| crystal | symmetry | case | method | remark | result |
|---|---|---|---|---|---|
| ZnO | P63mc | Na on Zn's site at the threading edge (a-type) dislocation, Burgers vector 1/3⟨11-20⟩, line along [0001], glide plane (1-100), core structure: 8 ring, one defect per 10.4 Å of line | r2SCAN meta-GGA | not checked against measurements | transition level above the bulk valence band (0/-1, at the core) 0.34 eV |
| bond scission in Ir(CH2CHCH2)3* to give Ir(CH2CHCH2)2* and CH2CHCH2* on Ir(111) with a pre-existing NH adlayer of density 3.7 nm⁻² | - | simulation cell of 1.61 nm² in the surface plane | harmonic transition-state theory on rev-vdW-DF2 | this method missed its lab check on clean surfaces' barriers; the layer rearranges into a lower form than its reference; counts from the reactant's rearranged layer; the top may be too high, as its layer is in a higher form than the reactant's; the search may have missed a lower arrangement of the layer; DFT didn't follow the whole path; the saddle is mainly another motion than the bond's breaking; may be too fast, as any rise to the separated fragments isn't counted | log10 of the forward rate constant in s⁻¹ (200 °C) 4.6; log10 of the forward rate constant in s⁻¹ (300 °C) 6.1; log10 of the forward rate constant in s⁻¹ (400 °C) 7.2 |
| clean Re(0001) single-crystal surface | - | ordered monolayer of the amine C10H6F17N (R-NH2 → RNH2*, R = 1H,1H,2H,2H-perfluorodecyl), 1-molecule cell, 2.54 molecules/nm² | rev-vdW-DF2 | this kind of calculation missed its lab check; such changes were mostly too negative | change in work function on coating -1.32 eV |
| adsorbed SiH3N(CH3)2 on the Si-terminated (111) surface of C54-phase TiSi2 at a C6H6 precoverage of 1.7 nm⁻² | - | simulation cell of 1.82 nm² in the surface plane | optB88-vdW//rev-vdW-DF2 | the same calculation in rev-vdW-DF2 missed its lab check on clean surfaces | adsorption energy (negative if bound) -1.03 eV |
| the gas-phase dissociation YCl3(SMe2) → YCl3 + Me2S | - | - | CCSD(T)//ωB97X-D3(BJ) | not checked against measurements | bond dissociation energy at 0 K 1.29 eV |
| gas-phase oxidative-addition pathway from RhH(CO)3 + HBr to RhH2Br(CO)3 | - | - | r2SCAN-D4//ωB97X-D3(BJ) | the same calculation in ωB97M-V missed its lab check on activation energies | activation enthalpy at 298 K (from separated reactants, singlet path) -4.4 kJ/mol |
| Zr(MeCp)2(CH3) adsorbed on Si-terminated ZrSi2(021) (axes c < a < b) | - | - | rev-vdW-DF2 | - | shortest bond from adsorbate Zr to surface Si 2.93 Å; shortest bond from adsorbate C to surface Si 1.96 Å; shortest bond from adsorbate C to surface Zr 2.81 Å; longest Zr-C bond length within the adsorbate 2.79 Å; Zr-H bond length within the adsorbate 2.17 Å; longest C-C bond length within the adsorbate 1.50 Å |
| interstitial N at the coincidence interface of IrAl(110) with O-terminated α-quartz SiO2(0001) | - | one solute atom per 1.27 nm², matched at 10:6 surface cells, rotated by 0°, SiO2 strained by 1.4% and -0.6% | RPBE | the same calculation in r2SCAN missed its lab check; an idealized interface, with no sites tried inside the SiO2; the partner has distorted; the conductor would break within itself first; the fracture surfaces are metastable; the bare oxygen-rich face may have a lower form | Rice-Wang change in the work of separation per solute atom (negative if embrittling) (solute on the IrAl fracture surface) -0.92 eV |
| a-GeO2 | - | one NH3 molecule, at one cell's bottleneck, in a ring of 11 Ge and 11 O atoms, centred 2.21 Å from the nearest atom of the undisturbed glass, closest contact H to O 1.84 Å, at the transition state | r2SCAN+rVV10 | a learned potential made the glass; a lower path may be missing | Bader charge of the molecule 0.06 e; longest bond length in the molecule 1.020 Å; largest displacement of an atom of the glass 0.50 Å; strain energy of the glass 0.68 eV |
| amorphous SiO2 surface bearing 4.1 OH per square nanometre | - | etch step (*O)2SiF2 + HF(g) → (*O)SiF3 + *OH (HF breaking the Si-O back bond, with a neighbouring group of the surface as the proton's relay), one Si at the site coordinated before the step to F at 1.58 and 1.58 Å and O at 1.59 and 1.61 Å, 1.45 nm² simulation cell | RPBE//r2SCAN+rVV10 | not checked against measurements; one patch of a glass that a learned potential made; one site of one small amorphous model; the surface is metastable, as it has a lower form | reaction energy (from the separated reactants to the product) -0.10 eV; reaction energy (from the separated reactants to the product, at the best site found) -0.58 eV |
| 4H-SiC | P6_3mc | Mo(i) center, 4H polytype, charge +1, spin 1/2, about C3v symmetry, nucleus: Si with 4 C at 1.88 to 1.89 Å, 3.67 Å from the atom with the most spin, mean of 3 alike | DD-PBE0 on HSE06 geometries | - | net spin on the atom (in its Voronoi cell) 0.005 electrons |
| SiH2CH3 adsorbate on Si-terminated NiSi2(111) bearing 15.6 Ni atoms nm⁻² | - | simulation cell of 1.15 nm² in the surface plane | rev-vdW-DF2 | - | net Bader charge on the adsorbate 0.13 e; work function change on adsorption -0.45 eV; highest harmonic wavenumber of the adsorbate 3037 cm-1 |
| DMAS precursor on a clean InAs(110) surface | - | associative (non-dissociative) adsorption at 0.64 nm⁻² | HSE06-D3//r2SCAN+rVV10 | the same calculation in r2SCAN+rVV10 missed its lab check | adsorption energy (negative if bound) -1.16 eV |
| monoclinic HfO2 | P21/c | vanadium (V, which isn't a vacancy) on Hf's site, charge -1, spin 1, about C1 symmetry, nucleus: O with 3 Hf at 2.12 to 2.22 Å and 1 V at 2.15 Å, 2.15 Å from the atom with the most spin | HSE06 hybrid DFT | - | net p spin on the atom (in its PAW sphere) -0.004 electrons |
| hexagonal Ru | P6_3/mmc | F-S pair (F off-centre on a vacant Ru site and S on Ru's site), separated by 3.62 Å, their lattice sites by 3.79 Å, no host atom adjacent to both, 3 Ru around F, 96-site supercell | r2SCAN meta-GGA | this method missed its lab check on indium's pairs in Cu and Ag; may include binding to the vacancy beside F; the interaction reaches far, so further shells and periodic images may matter | binding energy (positive if they attract) 0.261 eV |
| baddeleyite (ZrO2) | - | C(O)-Ti(Zr) pair, C1-symmetric defect at the 3-fold O site, q = +4 | PBEsol at r2SCAN's lattice | the structure may be metastable in r2SCAN | mean distance from C to 2 O neighbours (for the defect's C) 1.289 Å |
| clean α-Al2O3(0001) | - | reaction AlCl3(N2H4)2* + 3 H* (on O) → Al vacancy holding 3 H + AlCl3(N2H4)2(g) at a top Al atom (originally bonded to 3 O), lateral cell area of 1.37 nm² | ωB97M-V//r2SCAN+rVV10 | not checked against measurements; a state may be metastable | desorption energy of the etch product 3.96 eV |
| uncovered (110) face of molybdenum | - | band of the Ga-C stretch of CH3 bonded to Ga (one mode per cell) at the reacting site after the step GaMe3 → GaMe2* + Me*, lateral cell size 1.1 nm² | rev-vdW-DF2 | the product may have lower forms | mean length of the stretching bonds 1.984 Å |
| β-Si3N4(0001) with 6.0 NH2 and 6.0 NH per nm² | - | O atom (in C6H14O3V; bonded to C and V; accepting an H bond from N; one of 2 alike) of the adsorbed product of the step N-H* + VO(OiPr)3 → N-VO(OiPr)2* + iPrOH, coverage 0.67 per nm² | HSE06 ΔSCF on r2SCAN+rVV10 geometries | not checked against measurements; the product may have lower forms | core-level O 1s binding-energy shift (relative to O bonded to C and V in gaseous VO(OiPr)3) -1.30 eV |
| V_O–H complex near the o-Hf0.5Zr0.5O2(100)/a-SiO2 interface | - | 1.8 Å from interface 1, on the orthorhombic Hf0.5Zr0.5O2 side | HSE06 hybrid DFT | one site in one model; the passivant doesn't stay bonded at the defect; its depth differs with its charge; this method missed its lab check | isotropic Zr-91 hyperfine coupling of the atom with the most spin (charge state +2) 130.6 MHz |
| cubic TiC | Fm-3m | N trapped at a vacancy of C, N coordination: 6 Ti, incl. E_f(V_C) vs. elemental C, N source: NH3, H2 released | PBEsol on rescaled r2SCAN geometries | not checked against measurements | solution energy (without zero-point energy) -1.12 eV; solution energy (with zero-point energy from r2SCAN) -1.53 eV |
| a-InGaZnO (In:Ga:Zn = 3:1:2) | - | O atom (bonded to 3 In and 1 Zn; 3.52 Å from the defect) at an O vacancy with one H 2.3 Å away (charge -1; as H on metal; the missing O was bonded to 3 In and 1 Ga; the metals nearest to the vacant site are Ga at 1.8 Å, In at 2.1 Å, In at 2.3 Å, In at 2.7 Å and Zn at 3.0 Å) | LAK on r2SCAN geometries | such values missed their lab check; a learned potential made the glass; the structure isn't a minimum in HSE06; it may ionize in a larger cell; metals trap two of the electrons, and in HSE06 such forms are almost never as stable as charge +1 | quadrupole coupling C_Q of ¹⁷O -3.20 MHz |
| bilayer of α-In2Se3-type Al2Te3 (fourfold side down) in AbBcA CbBaC stacking | - | registry given bottom first, anions in caps | rev-vdW-DF2 | not checked against measurements; rough, as the gap is nearly or fully closed; sensitive to the choice of valence shells | energy relative to AbBcA BaAcB stacking 0.12 meV per unit cell; interlayer spacing between the facing atomic planes 3.422 Å |
| CoCl2* → CoCl* + Cl* on Co-precovered Al/Co-terminated CoAl(110) (17.6 Co/nm²) | - | simulation cell of 0.91 nm² in the surface plane | RPBE//rev-vdW-DF2 | the barrier may be too high, as the path starts above the reactants' lowest state; may include the slab's own magnetism | energy of the transition state relative to the gas-phase reactant -1.95 eV |
| monolayer SnSiSeTe adopting the SnS structure, with Si and Te located above Sn and Se | - | polar displacement along the zigzag axis, polar-form lattice | r2SCAN meta-GGA | not checked against measurements; the gap closes away from the polar form, so it's sensitive to the k-mesh | energy relative to the polar form 239.56 meV per 4-atom cell |
| InN | - | W(In) center, charge state +3, free-carrier scattering neglected, defect concentration 1 × 10²⁰ cm⁻³, T = 300 K, RTA | PBEsol (partly with r2SCAN force constants) + T-matrix and Boltzmann transport | the same calculation in r2SCAN missed its lab check on dopants that give free carriers; the defect's scattering is probably a little low; from a small supercell, whose images affect the defect strongly; the host's gap nearly or wholly closes in this functional | phonon frequency (below which 50% of the heat is carried) 1.4 THz; phonon mean free path (below which 50% of the heat is carried) 440 nm |
| reaction AlH2(EtCp)* → AlH(EtCp)* + H* on Al-terminated Ni2Al3(10-11) | - | - | r2SCAN+rVV10//rev-vdW-DF2 | the same calculation in rev-vdW-DF2 missed its lab check | energy of the transition state relative to the gas-phase reactant -2.25 eV |
| N on O's site with added H near the interface of amorphous SiO2 on amorphous InGaZnO4 | - | 1.1 Å into the amorphous InGaZnO4 from interface 2 | HISS | one site in one model; shallow levels aren't counted; the passivant doesn't stay bonded at the defect; includes a wider rearrangement of the stack; a more oxidized form may be more stable; a charge that is stable in HSE06 wasn't tried in r2SCAN; its depth differs with its charge | stable charge with the Fermi level at the VBM of amorphous InGaZnO4 6 e; stable charge with the Fermi level at the CBM of amorphous InGaZnO4 0.00 e |
| sinoite (Si2N2O) | - | Bi(Si) center, charge -2, spin 1/2, about C1 symmetry, nucleus: Si with 1 O at 1.63 Å and 3 N at 1.64 to 1.79 Å, 2.95 Å from the atom with the most spin | HSE06 hybrid DFT | this charge is never the stable one; the isotropic part lacks core polarization | principal ²⁹Si hyperfine value (smallest in size) 3.51 MHz; principal ²⁹Si hyperfine value (middle in size) 3.77 MHz; principal ²⁹Si hyperfine value (largest in size) 4.28 MHz |
| O monovacancy close to the am-SiO2/beta-Ga2O3(010) heterointerface | - | at a depth of 1.5 Å in amorphous SiO2 from interface 1, 2-fold coordinated by Si | HSE06 hybrid DFT | one site in one model | net spin moment (charge state +1) 1 μB; shortest distance across the vacancy, Si-Si (charge state +1) 4.10 Å; largest Hirshfeld spin of one atom, on Si (charge state +1) 0.65 μB |
| GaN(10-10), with one NH2 on each top Ga and one H on each top N | - | surface N atom (bonded to 2 H, and to O of the adsorbate; donating an H bond to N; 1.8 Å above the adsorbate-free surface's top heavy atom) beside reacted O3 (split into H2NO (with NH2 from the slab, with no bond to the surface) and O2 (on Ga)), coverage 1.01 per nm² | r2SCAN on r2SCAN+rVV10 geometries | other products may be lower | Bader charge of N (ground state) -0.48 e |
| CH2C(OH)CHCO adsorbed on the Rh(100) surface | - | - | r2SCAN+rVV10//rev-vdW-DF2 | the same calculation in rev-vdW-DF2 missed its lab check on binding energies | harmonic free energy of adsorption at 10 Pa (200 °C) -2.52 eV; harmonic free energy of adsorption at 10 Pa (300 °C) -2.20 eV; harmonic free energy of adsorption at 10 Pa (400 °C) -1.88 eV |